DFT results

Q: What does HSE06 give for thallium magnesium chloride (TlMgCl3) in R-3?
A: The calculated minimum direct band gap is 4.79 eV.